First-principles data

Q: What does optB86b-vdW give for TiNb2TaC4 (space group P2/m) (+1.6% biaxial strain in the (010) plane, other dimensions held)?
A: The density of states within about 0.2 eV of the Fermi energy is 0.360 states/eV per atom.

Q: What does r²SCAN give for MgFeO2 (space group Pmmm) (+1% biaxial strain in the (001) plane)?
A: The magnetic moment per atom is 0.00 μB/atom.